formula	symmetry	case	functional	remark	result
gas-phase abstraction Ru(PhEt)(chd) + CH3 → Ru(cyclo[C(CHCH3)CHCHCHCHCH])(chd) + CH4	-	PhEt: ethylbenzene, chd: 1,3-cyclohexadiene	PBE0-D3(BJ)//ωB97X-D3(BJ)	the same calculation in ωB97M-V missed its lab check on transition metals' reaction enthalpies	reaction enthalpy at 298 K -67.5 kJ/mol
α-Al2O3	R-3c	interstitial O next to interstitial O, charge 0, C2 symmetry, local vibrational mode: the highest of 4 found about its light atoms	r2SCAN	the structure may be metastable in r2SCAN	share of the mode's kinetic energy (on the other of the defect's two O) 0.31; share of the mode's kinetic energy (on an O 1.37 Å from the defect's O, the higher in share of 2 such) 0.30; share of the mode's kinetic energy (on one of the defect's two O) 0.18; share of the mode's kinetic energy (on an O 1.37 Å from the defect's O, the lower in share of 2 such) 0.18; angle of the motion from the c axis (for the other of the defect's two O) 21 degrees
AlH2(iPr-amd) adsorbed on Al/Co-terminated CoAl(110)	-	iPr-amd: N,N'-diisopropylacetamidinate	RPBE//rev-vdW-DF2	the same calculation in rev-vdW-DF2 missed its lab check	adsorption energy (negative if bound) -2.53 eV; formation energy (against Al(s), CH4(g), NH3(g) and H2(g)) 5.41 eV
Si(100)-(2×1), with one NH2 and one H on each dimer, and every NH2 on the same side of the row	-	reaction Si-H* + SiMe3(NMe2) → Si-NMe2* + SiHMe3 (SiMe3(NMe2) = (dimethylamino)trimethylsilane), 1.18 nm² cell	HSE06-D3(BJ)//r2SCAN+rVV10	not checked against measurements	reaction energy (from the separated reactants to the adsorbed products) -0.35 eV; reaction energy (from the separated reactants to the separated products) -0.01 eV; desorption energy of the gaseous product 0.35 eV
chlorine-containing Σ = 3 (110) twist boundary in body-centred cubic Mo	-	substituting for Mo, 1.19 solute atoms per nm²	PBEsol + Landauer transport	the same calculation in r2SCAN missed its lab check on pure metals' clean boundaries; may not be converged	specific resistance added to the clean boundary's 0.186 fΩ m²; specific resistance 0.927 fΩ m²; mean electron reflection probability 52.6 %; Landauer conductance per area 0.5674 ×10¹⁵ S/m²
amorphous indium zinc oxide with an atomic In:Zn ratio of 1:3	-	O atom (bonded to 4 Zn; 3.28 Å from the defect) at an O vacancy (charge +2; the missing O was bonded to 4 Zn; nearest metals Zn at 2.4 Å, Zn at 2.5 Å, Zn at 2.6 Å, Zn at 2.6 Å and Zn at 3.3 Å)	HSE06 on r2SCAN geometries	such values missed their lab check; a learned potential made the glass; includes a lasting rearrangement of the glass	quadrupole coupling C_Q of ¹⁷O 2.33 MHz
α-quartz SiO2	P3221	interstitial F next to interstitial H, charge -1, spin 1/2, about C1 symmetry, nucleus: O with 2 Si at 1.60 to 1.62 Å, 2.57 Å from the atom with the most spin, the higher in isotropic coupling's size of 2 such	DD-PBE0 on HSE06 geometries	this charge is never the stable one	isotropic ¹⁷O hyperfine coupling a -6.45 MHz; axial ¹⁷O hyperfine coupling b (A∥ = a + 2b) -2.48 MHz; quadrupole coupling eQVzz/h of ¹⁷O -5.34 MHz; net spin on the atom (in its Voronoi cell) 0.012 electrons
RuAl	No. 221	gold incorporated on the ruthenium sublattice (Au_Ru)	r2SCAN	-	Bader charge of Au -1.76 e; magnetic moment of Au 0.0 μB; relaxation volume 3.3 Å³; shortest Au-Al distance 2.68 Å; shortest Au-Ru distance 2.95 Å
Pmn21-HfO₂ (polar orthorhombic) as a freestanding (100) slab 12 cation layers thick	-	indexed on a 3.4 × 5.1 × 3.8 Å cell, bare	r2SCAN+rVV10	not checked against measurements; the k-mesh can miss a band edge	electron affinity (from the bulk band edge, mean of both faces) 1.46 eV
gas-phase dissociative electron attachment e⁻ + LaH(vinyl)2 → LaH(vinyl)⁻ + C2H3	-	-	r2SCAN-D4//ωB97X-D3(BJ)	not checked against measurements	thermochemical threshold energy at 0 K 2.47 eV
amorphous Si₃N₄ with 4.3×10¹⁴ cm⁻² NH₂ and 4.3×10¹⁴ cm⁻² NH	-	tetrakis(dimethylamido)hafnium adsorbed on a full inhibitor layer of butylamine (bound by BuNH2 → C4H11N*; 1.7 per nm²), less one molecule per cell,, 1.16 nm² cell	transition-state theory on rev-vdW-DF2//r2SCAN+rVV10	not checked against measurements; one patch of a glass that a learned potential made; the slab has a lower form; with estimated vibrations	Arrhenius activation energy of molecular desorption (250 °C) 1.15 eV; log10 of the rate constant of molecular desorption in s⁻¹ (150 °C) 10.1; log10 of the rate constant of molecular desorption in s⁻¹ (250 °C) 12.7
amorphous gallium zinc oxide with an atomic Ga:Zn ratio of 1:2	-	O atom (bonded to 1 Ga and 2 Zn at 1.78 to 1.96 Å), defect-free, quenched sample 2	LAK on r2SCAN geometries	such values missed their lab check; a learned potential made the glass	quadrupole coupling C_Q of ¹⁷O 5.21 MHz
the gas-phase reaction Al(CH3CH(CH3)O)(CH3)2 + Si(NH2)4 → Al(CH3CH(CH3)O)(CH3)(NH2) + Si(CH3)(NH2)3	-	second reactant: a molecular model of an amino group; surface modeled: silicon nitride	ωB97X-D3(BJ)	the pair has a much lower bound form, so the molecule may stay on the site instead	reaction entropy at 298 K and 1 bar -1.7 J/(mol K); zero-point contribution to the reaction enthalpy 0.3 kJ/mol
amorphous WO3 with 4.1 OH per nm² (a model of tungsten's native oxide) versus methylated amorphous SiO2 (a model of SiOCH), with 2.8 Si-CH3 and 1.4 OH per nm²	-	initial uptake of bis(ethylcyclopentadienyl)ruthenium after the inhibitor butylphosphonic acid (100 Pa; a full layer wherever it stays), precursor at 10 Pa	transition-state theory on optB88-vdW//r2SCAN+rVV10 (no better than guessing on published processes)	r2SCAN+rVV10 missed its lab check on sticking probabilities; first steps on ideal surfaces, not a film's selectivity; one patch of a glass that a learned potential made; the slab may have a lower form; this approach missed its lab check on selectivity; uptake on oxidised W is rough	log10 of the uptake rate on oxidised W over that on SiOCH (250 °C) 6.7; log10 of the uptake rate on oxidised W over that on SiOCH (350 °C) 5.5
an interstitial O2 molecule in amorphous In-Ga-Zn oxide (In:Ga:Zn = 2:1:3)	-	at a site beside a void where it rests at charge 0 as a triplet O2 molecule, with O bonded to Zn at 2.29 Å, and O bonded to In at 2.55 Å, Fermi level at the conduction band minimum, against O2 gas	HISS	a learned potential made the glass; not checked against measurements, and a related check on crystals missed; without dispersion; one site in one model	formation energy (charge 0) 2.51 eV; formation energy (charge -1) 0.89 eV
second intermediate in the aqueous cleavage of the Si-N bond of Si(NH2)3-NHSi(NH2)3 (a cluster model of silicon nitride) by F⁻	-	3 further explicit waters, etchant at 1 mol/L, associative path; at this point: adduct	ωB97M-V/SMD//B3LYP-D4	-	Si-N Wiberg bond order (bond to the leaving group) 0.40; intrinsic atomic orbital charge on the central Si 1.75 e; intrinsic atomic orbital charge on the leaving N -0.97 e; Si-F Wiberg bond order (new bond) 0.47
4H-SiC	No. 186	titanium incorporated on the silicon sublattice (Ti_Si), 4H polytype, charge -1, spin 1/2, on the quasi-cubic site of Si, about C1 symmetry, nucleus: Si with 4 C at 1.83 to 1.90 Å, 3.08 Å from the atom with the most spin, mean of 2 alike	PBEsol on HSE06 geometries	not fully relaxed; sensitive to the k-mesh	net spin on the atom (in its Voronoi cell) 0.010 electrons
clean ruthenium (0001) surface	-	ordered monolayer of the carboxylic acid C13H26O2 (R-COOH → RCOO* + ½ H2, R = dodecyl), 5.29 molecules per nm², 1 per cell	r2SCAN+rVV10 on rev-vdW-DF2 geometries	not checked against measurements	reaction energy per molecule (from the uncoated surface and the gas, negative if favourable) -2.35 eV; work function of the uncoated surface 5.16 eV
COH* → CO* + H* on Rh(111)	-	-	r2SCAN+rVV10//rev-vdW-DF2	not checked against measurements; the slab's lower magnetic state isn't used	reaction energy (each species adsorbed separately) -0.77 eV
isolated SnO₂(100) slab of 8 cation planes built from the α-PbO₂-like Pbcn phase	-	indexed on a 4.7 × 5.7 × 5.2 Å cell, bare	one-shot HSE06 on r2SCAN+rVV10 orbitals and geometries	this method missed its lab check; the k-mesh can miss a band edge	ionisation energy (from the bulk band edge, mean of both faces) 9.75 eV
amorphous InGaZnO4	-	Zn atom (neighbours O at 1.92, 1.94, 1.96 and 2.15 Å; nearest metal In at 2.88 Å; 3.4 Å from the defect) at an O vacancy (charge +2; the missing O was bonded to 2 Ga and 1 Zn; nearest metals Zn at 1.8 Å, Ga at 2.2 Å, Ga at 2.3 Å, Zn at 2.9 Å and Zn at 3.4 Å)	r2SCAN	such values missed their lab check; a learned potential made the glass	quadrupole coupling C_Q of ⁶⁷Zn 26.8 MHz; field-gradient asymmetry η 0.32
wurtzite GaN with 4.17% La on the cation sublattice	-	stress-free, one quasi-random Ga46La2N48 cell	LDA	not checked against measurements	lattice constant a 3.185 Å; lattice constant c 5.182 Å
gas-phase reaction SnMe3(acac) → SnMe3 + acac	-	acac: acetylacetonato	ωB97M-V//PBE0-D3(BJ)	not checked against measurements	bond dissociation enthalpy at 298 K 318.6 kJ/mol; Gibbs energy of reaction at 298 K and 1 bar 261 kJ/mol; Gibbs energy of reaction at 500 K and 1 bar 221 kJ/mol; Gibbs energy of reaction at 700 K and 1 bar 181 kJ/mol
hafnium at an interstitial site near the junction of monoclinic-phase HfO₂(001) and amorphous SiO₂	-	1.1 Å into the amorphous SiO2 from interface 2, bonded to 5 O at charge +4, bonded to 6 O at charge -2	HSE06	one site in one model; includes a wider rearrangement of the stack; the defect moves or rebonds away from this site; not converged with the cell's size; this method missed its lab check	effective correlation energy U (charge +3) -1.46 eV